Task: estimate the a test of r2SCAN+U's magnetic order (no splitting calculated) result for tetragonal Cr$_2$ReO$_6$ in P4$_2$/mnm.
Answer: HSE06-calculated average altermagnetic (AM) splitting of opposite-spin bands 0.000 eV

Task: estimate the a test of r2SCAN's magnetic order (no splitting calculated) result for tetragonal BaLa$_2$CuO$_5$ in P4/mbm.
Answer: HSE06-calculated average altermagnetic (AM) splitting of opposite-spin bands 0.000 eV